compound  space group  method  result
nickel beryllium silicide Ni₄Be₃Si  R-3m  r²SCAN  absorptive part of the interband relative permittivity at 3 eV 7.4; absorptive part of the interband relative permittivity at 5 eV 10
AgCe₂O₂S₂  P-3m1  r²SCAN  absorptive part of the interband relative permittivity at 3 eV 4.3; absorptive part of the interband relative permittivity at 5 eV 4.5
LaScAs2  R-3m  r²SCAN  absorptive part of the interband relative permittivity at 3 eV 11; absorptive part of the interband relative permittivity at 5 eV 8.6
Sc₅Ru₄In intermetallic  P4/mmm  r²SCAN  absorptive part of the interband relative permittivity at 3 eV 15; absorptive part of the interband relative permittivity at 5 eV 12
Rh₂ZrAl intermetallic  P4/mmm  r²SCAN  absorptive part of the interband relative permittivity at 0.5 eV 29; absorptive part of the interband relative permittivity at 0.75 eV 25; absorptive part of the interband relative permittivity at 1 eV 27; absorptive part of the interband relative permittivity at 1.25 eV 22; absorptive part of the interband relative permittivity at 1.5 eV 18; absorptive part of the interband relative permittivity at 2 eV 19
Sc2SnTe  I41/amd  r2SCAN+rVV10  absorptive part of the interband relative permittivity at 0.5 eV 16; absorptive part of the interband relative permittivity at 0.75 eV 19; absorptive part of the interband relative permittivity at 1 eV 21; absorptive part of the interband relative permittivity at 1.25 eV 21; absorptive part of the interband relative permittivity at 1.5 eV 18; absorptive part of the interband relative permittivity at 2 eV 14
GeTaS₂  P6₃/mmc  r²SCAN  absorptive part of the interband relative permittivity at 0.5 eV 55; absorptive part of the interband relative permittivity at 0.75 eV 11; absorptive part of the interband relative permittivity at 1 eV 8.7; absorptive part of the interband relative permittivity at 1.25 eV 10; absorptive part of the interband relative permittivity at 1.5 eV 7.3; absorptive part of the interband relative permittivity at 2 eV 14
Sc₃Pd₄Sn₄ intermetallic  Immm  r²SCAN  absorptive part of the interband relative permittivity at 3 eV 14; absorptive part of the interband relative permittivity at 5 eV 7.3
SrIrAl₂ intermetallic  Cmcm  r²SCAN  absorptive part of the interband relative permittivity at 3 eV 6.3; absorptive part of the interband relative permittivity at 5 eV 5.0
Hg₂GePo₄  I-4  r2SCAN+rVV10  absorptive part of the interband relative permittivity at 0.5 eV 4.0; absorptive part of the interband relative permittivity at 0.75 eV 4.4; absorptive part of the interband relative permittivity at 1 eV 7.7; absorptive part of the interband relative permittivity at 1.25 eV 18; absorptive part of the interband relative permittivity at 1.5 eV 19; absorptive part of the interband relative permittivity at 2 eV 17
Mg5AgIn6  Immm  r²SCAN  absorptive part of the interband relative permittivity at 3 eV 6.5; absorptive part of the interband relative permittivity at 5 eV 1.4
BaMgPtZn₂ intermetallic  Imm2  r²SCAN  absorptive part of the interband relative permittivity at 3 eV 9.0; absorptive part of the interband relative permittivity at 5 eV 3.3
LaNiRh2Ga4  R-3m  r²SCAN  absorptive part of the interband relative permittivity at 0.5 eV 38; absorptive part of the interband relative permittivity at 0.75 eV 53; absorptive part of the interband relative permittivity at 1 eV 43; absorptive part of the interband relative permittivity at 1.25 eV 23; absorptive part of the interband relative permittivity at 1.5 eV 16; absorptive part of the interband relative permittivity at 2 eV 14
PuMn2  R-3m  r²SCAN  absorptive part of the interband relative permittivity at 3 eV 14; absorptive part of the interband relative permittivity at 5 eV 8.1
Fe₆IrPt intermetallic  P4/mmm  r²SCAN  absorptive part of the interband relative permittivity at 0.5 eV 75; absorptive part of the interband relative permittivity at 0.75 eV 45; absorptive part of the interband relative permittivity at 1 eV 32; absorptive part of the interband relative permittivity at 1.25 eV 29; absorptive part of the interband relative permittivity at 1.5 eV 23; absorptive part of the interband relative permittivity at 2 eV 20
zirconium titanium nitride ZrTi₄N  C2/c  r²SCAN  absorptive part of the interband relative permittivity at 0.5 eV 83; absorptive part of the interband relative permittivity at 0.75 eV 55; absorptive part of the interband relative permittivity at 1 eV 40; absorptive part of the interband relative permittivity at 1.25 eV 33; absorptive part of the interband relative permittivity at 1.5 eV 29; absorptive part of the interband relative permittivity at 2 eV 24